First-principles data

1. Mg2CdZnO4 (P4/mmm), at 6 GPa: DFT-PBEsol (remark: doubtful: the gap is so narrow that the bands may be inverted) directionally averaged hole effective mass (harmonic mean) 0.634 m₀
2. MgZn3S2Se2 (P3m1): PBE0 theoretical minimum direct energy gap 3.338 eV
3. MoGaAs (I4mm), -1.6% (110) biaxial strain: DFT-PBEsol out-of-plane strain normal to (110) 0.609 %
4. FeSi (P6/mmm): DFT-HSE06 magnetic moment per atom 1.10 μB per atom; vs observed: FeSi (phase not stated): saturation moment per atom = 0.1 μB (5 K, disordered alloy, per Fe atom, magnetisation measurements)
5. K2MnF4 (I4/mmm), +0.5% biaxial strain in the (001) plane: DFT-PBEsol out-of-plane strain normal to (001) -0.376 %
6. Re3CuZn4 (Im-3m): MS2 mean density of states in a window of roughly ±0.4 eV centred on E_F 0.813 states/eV per atom
7. HfNiGeSi (Pmn21), +2.4% biaxial strain in the (010) plane: AM05 mean density of states in a window of roughly ±0.2 eV centred on E_F 0.364 states/eV per atom
8. MoCoSi (P-62m), lattice parameters set to MoCoGe values: DFT-PBE mean density of states in a window of roughly ±0.2 eV centred on E_F 0.966 states/eV per atom, spin polarisation near the Fermi level -16.00 %, maximum atom-resolved spin moment 0.787 μ_B
9. SrSnS3 (Amm2), 4.5 GPa: DFT-PBE maximum first-shell bond length around tin 2.599 Å, relative volume change -7.190 %
10. SiGeAs2O (P2_1): DFT-PBEsol theoretical band-gap energy 0.63 eV
11. GaBNP (P-6m2), -1% (0001) biaxial strain: PBE+D3(BJ) out-of-plane strain normal to (0001) 0.148 %
12. Hf4CN3 (Cmmm), +1.5% uniaxial strain along [100]: DFT-PBEsol lattice parameter a 6.489 Å, cell parameter along the b axis 9.021 Å, c-axis lattice parameter 3.182 Å, mass density 13.69 g cm⁻³, mean nearest-neighbour distance 2.252 Å, d_min(Hf–first shell) 2.241 Å
13. ordered Hf0.5Ti0.5F4 (P2): PET-MAD-S 1.6+D3(BJ) (machine-learned potential) frequency of the lowest Γ-point optical mode (negative values denote imaginary frequencies) 61.78 cm^-1
14. CuBS2 (R3m): DFT-PBE lattice parameter a 3.425 Å, c-axis lattice parameter 17.64 Å, mass density 3.848 g cm⁻³, mean nearest-neighbour distance 1.982 Å
15. Ga6N5As (Cm): PET-OMat-S (machine-learned potential) frequency of the lowest Γ-point optical mode (negative values denote imaginary frequencies) 72.86 cm^-1
16. ordered AlAs0.5P0.5 (P3m1): DFT (LDA) average volume per atom 21.1 Å³/atom
17. ScCu2InO4 (P-3m1): DFT-r2SCAN frequency of the lowest Γ-point optical mode (negative values denote imaginary frequencies) 45.85 cm^-1
18. BaCaTi2O6 (P4mm): MACE-MPA-0+D3(BJ) (machine-learned potential) elastic stiffness c44 29.69 GPa, Poisson's ratio (Voigt–Reuss–Hill average) 0.315, isotropic aggregate V_P 6.312 km/s, shear sound speed (polycrystalline) 3.283 km/s, Θ_D (elastic) 472.5 K
19. SbNbP2Cl2 (P3m1): vdW-DF-C09 theoretical band-gap energy 0.00 eV
20. ordered W0.8Mo0.2N (Cm), under uniaxial strain of +2% in the [100] direction: DFT-PBE maximum first-shell bond length around tungsten 2.266 Å, average strain perpendicular to the loading direction -0.658 %
21. In3Ga3N4Sb2 (Cm): MACE-MPA-0 (machine-learned potential) average volume per atom 18.7 Å³/atom
22. ordered Ta0.5Nb0.5O2 (Cmmm), 5 GPa: DFT-r2SCAN mean density of states in a window of roughly ±0.2 eV centred on E_F 0.440 states/eV per atom
23. TiCoSi (P-62m), under uniaxial strain of +1.5% in the [0001] direction: DFT-PBEsol average volume per atom 12.7 Å³/atom
24. CoPtNi (P3m1): MACE-MPA-0 (machine-learned potential) ΔH_f 0.00 eV per atom